| Formula | Space group | System | Theory | Remark | Isotropic ¹¹B hyperfine coupling a [MHz] | Axial ¹¹B hyperfine coupling b (A∥ = a + 2b) [MHz] |
|---|---|---|---|---|---|---|
| BN | F-43m | C on N's site next to O on N's site, charge +1, spin 1/2, about C1 symmetry, nucleus: B with 1 C at 1.53 Å, 2 N at 1.53 to 1.54 Å and 1 O at 1.67 Å, 1.53 Å from the atom with the most spin | HSE06 | in a test radical the isotropic part was over 25% off the all-electron value | -15.5 | 1.89 |